r2SCAN meta-GGA predicts that ScTe (P-6m2) has a formation energy from the elements of -1.28 eV atom⁻¹.

r2SCAN meta-GGA predicts that K₂SnSi₃O₉·H₂O (P2₁/c) has a formation energy from the elements of -2.41 eV atom⁻¹.